DFT-r2SCAN gives Ta3Si2 (P4/mbm) a lattice constant a of 6.679 Å and a lattice constant c of 3.500 Å.
GAM predicts that Ti2FeCoSb2 (R3m) (remark: doubtful) has a density of states within about 0.4 eV of the Fermi level of 0.836 states/eV per atom, a spin polarisation near the Fermi level of -58.05 % and a largest spin moment on one atom of 1.701 μB.
DFT-PBEsol predicts that Mo substituting for Ti in TiCr2 (Fd-3m) (1 in 8) has a density of states within about 0.4 eV of the Fermi level of 0.678 states/eV per atom.
DFT-HSE06 predicts that CrTiCN (110) (P4mm) (10.4 Å thick film) (remark: doubtful) has a work function of 3.77 eV.
SOGGA gives Ba$_{2}$Bi$_{2}$S$_{5}$ (110) (C2/m) (9.7 Å thick film) an ionization potential of 3.81 eV.
PET-OMAD-S (machine-learned potential) gives BaLaAl$_{2}$Ge$_{2}$ (11$\bar{2}$0) (P$\bar{3}$m1) (8.6 Å thick film) a surface energy of 0.78 J/m2.
rSCAN gives an isolated sheet of Mo$_{2}$SeTe$_{3}$ (Cm) (layer count 3) (remark: doubtful) an electron affinity of 4.65 eV.
DFT-PBEsol predicts that the In$_{\mathrm{Tl}}$ defect (next to 2 At and 4 Br) in Tl$_{4}$Br$_{3}$At (Cmmm) (substitution level 1/16) has a substitution energy of 0.40 eV.
PET-MAD-S 1.6 (machine-learned potential) predicts that NbMoGe$_{4}$ (C2/m) has a bulk modulus of 143 GPa.
mBEEF predicts that the neutral C$_{\mathrm{i}}$ defect in BaIr (P6$_{3}$/mmc) (32-atom simulation cell, Ba-rich chemical potentials) (remark: doubtful: it includes the strain energy of another functional's geometry) has a formation energy of 0.92 eV.
HSEsol predicts that a (001) surface slab of ScTiSi (with a thickness of about 7 Å, orientation given in the ordered crystal's own axes) (remark: doubtful) has a work function of 3.13 eV.
DFT-HSE06 gives the (110) surface of Ta2WCu (P4/mmm) (11.5 Å film) a work function of 4.90 eV.
DFT-r2SCAN gives La$_{8}$CuSn$_{2}$ (P$\bar{1}$) (remark: without LO-TO splitting) a highest zone-center phonon of 135 cm-1.
DFT-HSE06 predicts that tysonite-type BiF$_{3}$ has a calculated smallest direct gap of 6.878 eV.
MACE-MPA-0 (machine-learned potential) predicts that LaScNiP2 (P63mc) (remark: without LO-TO splitting) has a highest zone-center phonon of 293 cm-1.
DFT-PBEsol gives a neutral As vacancy (site 2 of 5) in Ga3Al3As5Sb (Pm) (24-atom cell, from the pure elements) a formation energy of 2.89 eV.